According to r2SCAN+rVV10, an orthorhombic (Pca2_1) Hf0.5Zr0.5O2(001) ferroelectric capacitor with Ti-terminated TiN(111) electrodes at zero bias (8 cation planes thick, ordered alloy, rock-salt TiN strained to fit the film, abrupt single-domain model, polarization counted from cubic fluorite, polarized from bottom to top, with one added O atom between cation planes 3 and 4 from the bottom, one per 79 Å², neutral cell, planes counted from the interface that the polarization points away from) (remark: not checked against measurements; the film became distorted at an interface) has an out-of-plane polar cation-anion offset in cation plane 2 of 0.32 Å, an out-of-plane polar cation-anion offset in cation plane 3 of 0.33 Å, an out-of-plane polar cation-anion offset in cation plane 4 of 0.23 Å, an out-of-plane polar cation-anion offset in cation plane 5 of 0.17 Å, an out-of-plane polar cation-anion offset in cation plane 6 of 0.18 Å and an out-of-plane polar cation-anion offset in cation plane 7 of 0.11 Å.

At the r2SCAN+rVV10 level, a ferroelectric Pca2_1 Hf0.5Zr0.5O2(001) film sandwiched between Mo(110) electrodes under short-circuit conditions (8 cation planes thick, ordered alloy, bcc Mo strained to fit the film, single domain, polarization counted from cubic fluorite, with Ge in place of all the outermost cations at its top interface, polarized toward the top interface, planes counted from the interface that the polarization points away from) (remark: not checked against measurements; an interface reacted) shows an out-of-plane polar cation-anion offset in cation plane 2 of 0.25 Å, an out-of-plane polar cation-anion offset in cation plane 3 of 0.26 Å, an out-of-plane polar cation-anion offset in cation plane 4 of 0.27 Å, an out-of-plane polar cation-anion offset in cation plane 5 of 0.27 Å, an out-of-plane polar cation-anion offset in cation plane 6 of 0.27 Å and an out-of-plane polar cation-anion offset in cation plane 7 of 0.28 Å.